Computed values

Task: estimate the PBEsol+SOC result for Mn5Fe [Cmmm].
Answer: largest orbital moment on one atom, in size 0.004 μB

Task: estimate the SevenNet-0 (machine-learned potential) result for Cr3Ir [Pm-3n] (remark: without LO-TO splitting).
Answer: top optical phonon 223 cm-1

Q: What does HSE06+D3(BJ) give for triclinic As2SnSe5 [P1]?
A: The calculated band gap is 1.65 eV.

Task: estimate the GGA-PBEsol result for tetragonal SrHfAu2 [P4/mmm] (remark: without LO-TO splitting).
Answer: top optical phonon 138 cm-1